Formula, Space group, System, Theory, Surface energy [J m-2]
PdNF, P-1, "(100) surface, ending in F over Pd", r2SCAN+rVV10, 0.60